Calculated properties

O$_2$ on Re(0001) precovered with 3/4 ML O under +2% strain / r2SCAN (VASP) / O2 dissociation barrier 0.03 eV / O2 dissociative adsorption energy -6.93 eV / work function before O2 arrives 6.14 eV